1. BeMgSi2As4 (110) [I-4, #82]: r2SCAN surface formation energy 0.8 J m⁻²
2. K2LiInF6 [Fm-3m], (111) surface: r2SCAN (remark: perhaps lowered by a distortion) surface formation energy 0.9 J m⁻²
3. LaVGe3 [P63/mmc], (10-10) surface: r2SCAN surface formation energy 1.2 J m⁻²
4. Al3FeLu2 (11-23) [R-3m, #166]: r2SCAN surface formation energy 1.5 J m⁻²
5. xifengite (Fe5Si3), (10-11) slab: r2SCAN surface formation energy 2.0 J m⁻²
6. C15 Co2Hf (211): r2SCAN surface formation energy 2.6 J m⁻²
7. PtNbGe (012) [Pnma, #62]: r2SCAN surface formation energy 1.7 J m⁻²
8. LaNa3O3 (10-11) [P-31m, #162]: r2SCAN (remark: perhaps lowered by a distortion) surface formation energy 0.3 J m⁻²
9. Rh7Ni2 (10-11) [P-31m, #162]: r2SCAN surface formation energy 2.5 J m⁻²
10. Nb2TiC2 (11-1) [C2/c, #15]: r2SCAN surface formation energy 2.3 J m⁻²
11. AlB2-type magnesium diboride (11-22) [P6/mmm, #191]: r2SCAN surface formation energy 2.0 J m⁻²
12. Au5Ba (11-20) [P6/mmm, #191]: r2SCAN surface formation energy 0.8 J m⁻²
13. Cs2CoF5 [Cmmm], (201) surface: r2SCAN surface formation energy 0.3 J m⁻²
14. NbFe6Ge6 [P6/mmm], (11-20) surface: r2SCAN surface formation energy 1.6 J m⁻²
15. ReCo2 [Fd-3m], (111) surface: r2SCAN surface formation energy 3.0 J m⁻²
16. V3N2 (001) [Pmn2_1, #31]: r2SCAN surface formation energy 2.5 J m⁻²